TmSb (space group F-43m) was studied in PBE, where its maximum local spin moment equals 1.520 μB and its energy difference ΔE vs. the rock salt (B1) structure equals 549.3 meV/atom.
Mg₄As₂O₉ (space group P3̄) (6 GPa) was studied in r2SCAN, where its electron band mass equals 0.41 m_0.
alpha-quartz germania was studied in PBE, where its calculated minimum direct band gap equals 3.152 eV. Experimentally, it has a band gap of 6.6 eV (hexagonal, quartz type).
Au₃In₃N₂As₂ (space group P4mm) was studied in PBEsol, where its calculated E_gap equals 0.00 eV.